compound; space group; system; theory; result
Fe5Ir3; Cmmm; (001) surface; r²SCAN; surface energy 2.46 J m⁻²
MgHg2CdTe4; I-42m; (110) surface; r²SCAN+rVV10; surface energy 0.33 J m⁻²
NiVO₄; #12; -; r²SCAN; ΔH_f -1.86 eV per atom
PbZrO₄; #18; -; r²SCANh; ΔH_f -2.32 eV per atom